Simulation summary

Nb2AlC MAX phase, Bi_Nb defect, substitution level 1/16
functional: N12
DOS near E_F (about ±0.4 eV): 0.410 states/eV per atom

Ti3Mo2Al (P4/mmm), neutral Ti-on-Mo antisite, 24-atom cell
functional: DFT-HSE06
DOS near E_F (about ±0.4 eV): 0.679 states/eV per atom